PbO-type FeTe; DFT-LDA; N(E) within ~0.2 eV of E_F: 1.059 states/eV per atom; mean Fermi velocity ⟨v_F⟩: 2.454 10⁵ m/s; DOS spin polarization near E_F: -42.29 %; highest spin moment of any atom: 1.377 μB; Poisson's ratio (Hill): 0.313; vs experiment: ordered moment 2.3 μB (for Fe, approximate)
ZrGeSiN4 (Cm); PBE0@PBE (remark: doubtful: the step to a band edge, which was taken from another method's bands, may not hold here); calculated E_g: 2.12 eV
InGa₃Al₂N₆ (Cm), +2% uniaxial deformation along [100]; MACE-MPA-0 (machine-learned potential); total energy per atom referenced to zero strain: 3.702 meV atom⁻¹; uniaxial normal stress (compression negative): 4.938 GPa
K4SnS4 (P-43m), -0.75% biaxial strain in the (001) plane; PBEsol+D3(BJ); electron effective mass m*: 0.46 mₑ